{"formula": "aqueous [Fe(C2H7O7P2)(OH)(H2O)4]⁺", "case": "octahedral, sextet, ligand bound by 1 phosphoryl O, protonated at alcohol O and phosphoryl O ×3; ligand, in any protonation state: 1-hydroxyethane-1,1-diphosphonate", "xc": "B3LYP-D4/C-PCM with no outer waters", "bond length from Fe to the ligand's phosphoryl O [Å]": 1.910, "Fe–OH distance [Å]": 1.899, "shortest iron–water bond length [Å]": 2.086, "maximum Fe–O(water) bond length [Å]": 2.139}